Simulation summary

crystal & case & functional & Nb 4d contribution to the orbital occupied by the extra electron at the optimized anion geometry [%] & F 2p contribution to the orbital occupied by the extra electron at the optimized anion geometry [%] & proportion of the added electron's orbital lying outside the occupied shells of the free atoms at the optimized anion geometry [%] & rms radius of the anion orbital holding the extra electron after geometry relaxation [Å] \\
\hline
gaseous Nb(SiMe3)F4 & name: tetrafluoro(trimethylsilyl)niobium & ωB97M-V//ωB97X-D3(BJ) & 76 & 16 & 7 & 1.4 \\